Simulation summary

r²SCAN+D3(BJ) gives 4H-germanium(0001) surface (space group P63/mmc, #194) (hydrogen-terminated film, 6.6 Å thick) a surface energy referenced to the bulk and molecular H2 of 0.383 J/m². PBEsol predicts that the (10-10) surface of 4H-SiC (space group P63mc) (5.3 Å film, hydrogen-capped) has a surface energy referenced to the bulk and molecular H2 of -0.007 J/m². LDA predicts that zinc-blende Si0.5Ge0.5(110) surface (hydrogen-terminated film, 7.9 Å thick) (remark: doubtful: it includes the strain energy of another functional's geometry) has a surface energy referenced to the bulk and molecular H2 of 0.197 J/m².